First-principles data

4H-carborundum in P63mc, substitutional Ag on the Si site, 4H polytype, charge -3, on the Si site with 4 C at 1.88 to 1.89 Å, atom: Si with 4 C at 1.79 to 1.91 Å, 3.2 Å from the defect / HSE06 ΔSCF on r2SCAN geometries (remark: such values missed their lab check; the frozen core may make Si's shifts 10 to 20% too large) / Si 2p BE shift referenced to the same crystallographic site in the pristine host: -1.46 eV / Si 2p core-level shift with respect to the site-averaged pristine bulk value: -1.44 eV
amorphous Hf0.5Zr0.5O2 on an amorphous SiO2 substrate, Si atom (bonded to 4 O at 1.59 to 1.71 Å; 2.1 Å from the defect's centre; 1.7 Å into the amorphous SiO2 from the interface) at an O vacancy (charge +2; 0.3 Å into the amorphous Hf0.5Zr0.5O2 from the interface) in a stack / r2SCAN ΔSCF on HSE06 geometries (remark: atoms' shifts narrowly missed their lab check; one small model of the interface; includes a wider rearrangement of the stack; atoms move off their sites; the frozen core made Si's shifts 12% too large in test molecules) / Si 2p chemical shift from the average binding energy in the bulk-like region of the amorphous SiO2 in the absence of the defect: 1.42 eV